Sb$_{2}$S$_{3}$(100)/BaO$_{2}$(001) by r2SCAN+rVV10 with HSE06 band edges → valence offset (film less substrate) 0.215 eV, conduction offset (film less substrate) -1.86 eV